Simulation summary

Q: What does DFT (PBE) give for FeCrB [No. 46]?
A: The volume per atom is 8.9 Å^3/atom.

Q: What does DFT (PBE) give for lithium aluminum disulfide [No. 92]?
A: The computed VBM–CBM gap is 3.71 eV.

Task: estimate the HSE06 hybrid DFT result for MgVS2 [R-3m].
Answer: computed VBM–CBM gap 3.05 eV

Task: estimate the r2SCAN meta-GGA result for MoTaTiB6 [No. 187].
Answer: volume per atom 8.8 Å^3/atom

Task: estimate the r2SCAN meta-GGA result for CaFe2F6 [P-31m].
Answer: density ρ 3.67 g cm⁻³, energy above the convex hull of competing phases 48 meV per atom and cohesive energy Ec 4.80 eV per atom

Task: estimate the DFT (PBE) result for caustic soda [No. 15].
Answer: formation energy -1.30 eV per atom
When NaOH (rhombic, Cmcm) is measured, the formation enthalpy is -425 kJ/mol (298 K).

Q: What does r2SCAN meta-GGA give for Mg10Ba3Cs4P10 [No. 139]?
A: The density ρ is 3.49 g cm⁻³, the energy above the convex hull of competing phases is 29 meV per atom and the cohesive energy Ec is 3.17 eV per atom.

Task: estimate the r2SCAN meta-GGA result for Sr5Re2O12 [R-3].
Answer: formation energy -2.61 eV per atom

Task: estimate the r2SCAN+rVV10 result for Na2ZnPO5H [No. 14].
Answer: net spin moment 0.00 μB per atom

Q: What does r2SCAN meta-GGA give for Fe3Ni6Ge3O16 [No. 5]?
A: The largest atom-resolved magnetic moment is 3.65 Bohr magnetons, the Js is 0.66 T and the energy change from FM to the most stable non-FM ordering is -82 meV per magnetic atom.

Q: What does r2SCAN+U give for VO [P-6m2]?
A: The formation energy is -2.07 eV per atom.
Experimentally, VO (face-centred cubic, Fm-3m) has a formation enthalpy of -431.8 kJ/mol, or -2.238 eV/atom (298 K).

Q: What does r2SCAN+U give for FeCs2F6 [No. 139]?
A: The formation energy is -2.68 eV per atom.